{"compound": "heavily doped InGaZnO4 (R3m) in which 3.1×10²¹ bromine atoms per cm³ replace 6.25% of the oxygen atoms", "system": "crystal with Ga and Zn in separate layers, periodic array of neutral dopants, site beside 1 Ga and 3 Zn, at the undoped r2SCAN lattice, a competing form, moved to the site beside 1 Zn and 3 In, site symmetry 3m", "method": "DFT-r2SCAN", "remark": "not checked against measurements", "energy relative to the preferred form with site symmetry 3m [eV]": 0.43, "mean nearest-neighbor distance of Br [Å]": 2.503, "shortest nearest-neighbor distance of Br [Å]": 2.257, "longest nearest-neighbor distance of Br [Å]": 2.585, "displacement of Br from the lattice site [Å]": 0.34}